Computed values

[scalar-relativistic ωB97M-V] an isolated pair of neutral Zn and Br atoms, lowest electronic state found, relative to the separate atoms (remark: not checked against measurements): pair potential V(r) at r = 2 Å = -1.102 eV, pair potential V(r) at r = 2.2 Å = -1.680 eV
[scalar-relativistic ωB97M-V] neutral F atom interacting with a neutral Pb atom in vacuum, pair energy minus the sum of the isolated-atom energies, lowest state found (remark: not checked against measurements): pair potential V(r) at r = 0.6 Å = 645.4 eV, pair potential V(r) at r = 0.7 Å = 377.2 eV, pair potential V(r) at r = 0.8 Å = 229.2 eV